Simulation summary

We ran PET-MAD-S 1.6 (machine-learned potential) on Fr3TeS (P-6) and found that its polycrystalline shear modulus in the Voigt-Reuss-Hill approximation is 5.41 GPa, its modulus of elasticity (Hill average) is 14.33 GPa, its C11 is 17.32 GPa, its C12 is 11.03 GPa, its C13 is 10.69 GPa and its C33 is 23.54 GPa.